| Formula | System | Functional | Remark | Result |
|---|---|---|---|---|
| reaction Mo((CH$_3$)$_3$CN)2Cl$_2$* → Mo((CH$_3$)$_3$CN)2Cl* + Cl* on Mo(110) precovered with 11.4 O per nm² | 1.75 nm² cell | rev-vdW-DF2 | this method missed its lab check on clean surfaces' barriers; the layer has a lower arrangement that the search missed; the barrier may be too high, as the path starts above the reactants' lowest state; the layer rearranges into a higher form than its reference, and a lower one may exist | transition-state energy relative to the gas-phase reactant -1.17 eV |
| the reaction HCHO* → CH2* + O* on Ru(0001) precovered with 2.9 tmm per nm² | 1.02 nm² cell, tmm: trimethylenemethane | RPBE//rev-vdW-DF2 | any barrier to entering the layer is left out | transition-state energy relative to the gas-phase reactant 1.32 eV |
| breakup of surface-bound RhCl(CO)$_2$ into adsorbed RhCl(CO) and CO fragments on the (111) face of rhodium already carrying 5.0 C$_2$H$_5$ per square nanometer | 1.01 nm² cell | optB88-vdW//rev-vdW-DF2 | the same calculation in rev-vdW-DF2 missed its lab check on clean surfaces' barriers; the saddle has no imaginary mode on a rigid slab | transition-state energy relative to the gas-phase reactant -2.17 eV; ΔΔE_TS (covered − clean, each vs. gas phase) 1.09 eV |
| the reaction CH3OH* → CH3O* + H* on Ir(111) precovered with 3.9 CO per nm² | 1.03 nm² cell | RPBE//rev-vdW-DF2 | any barrier to entering the layer is left out | transition-state energy relative to the gas-phase reactant 1.14 eV |
| decomposition of Ni(CO)$_4$* to Ni(CO)$_3$* + CO* on CH$_3$-covered Ni/Si-terminated NiSi(111) at 3.5 CH$_3$/nm² | 1.16 nm² cell | RPBE//rev-vdW-DF2 | the layer rearranges into a higher form than its reference, and a lower one may exist | transition-state energy relative to the gas-phase reactant 1.57 eV |
| TiSi$_2$(111) surface reaction SiH$_2$I$_2$* → SiHI$_2$* + H* (C54 structure, Si-terminated slab, 10.3 at./nm² of preadsorbed Cl) | 1.36 nm² cell | optB88-vdW//rev-vdW-DF2 | the same calculation in rev-vdW-DF2 missed its lab check on clean surfaces' barriers; the layer has a lower arrangement that the search missed; the surface itself rearranges; counts from the reactant's rearranged layer; may include a further rebuilding of the surface; the barrier may be too low, as DFT didn't follow the whole path | transition-state energy relative to the gas-phase reactant 1.02 eV |